Task: estimate the PBEsol+SOC result for PtLaGe2 in Cmcm.
Answer: ω_p (E ∥ a) 4.6 eV, plasma energy ħω_p in the b direction 2.6 eV and ω_p (E ∥ c) 4.4 eV

Q: What does PBEsol+SOC give for ZnAu4AgMg2 in P4/mmm?
A: The plasma frequency ω_p is 7.8 eV, the r.m.s. band velocity at the Fermi level is 1.16 ×10⁶ m/s, the Allen–Dynes logarithmically averaged phonon energy is 8.2 meV, the α²F(ω)/ω-weighted RMS phonon energy is 12 meV, the λ⟨ω²⟩ is 53 meV² and the phonon energy ħω where cumulative λ(ω) reaches λ/2 is 7.7 meV.

Q: What does r2SCAN give for Zn3RhSr4 in Pmm2?
A: The plasma frequency ω_p is 3.2 eV, the r.m.s. band velocity at the Fermi level is 0.45 ×10⁶ m/s, the Allen–Dynes logarithmically averaged phonon energy is 8.7 meV, the α²F(ω)/ω-weighted RMS phonon energy is 11 meV, the λ⟨ω²⟩ is 42 meV² and the phonon energy ħω where cumulative λ(ω) reaches λ/2 is 9.5 meV.

Q: What does PBEsol+SOC give for Rh3Ce in Pm-3m?
A: The plasma frequency ω_p is 5.5 eV, the r.m.s. band velocity at the Fermi level is 0.48 ×10⁶ m/s, the N(E_F) for both spins is 0.78 per eV per atom, the electron–phonon coupling constant λ is 0.29, the transport electron-phonon coupling constant is 0.31 and the phonon energy at which the cumulative transport electron-phonon coupling reaches half its total is 16 meV.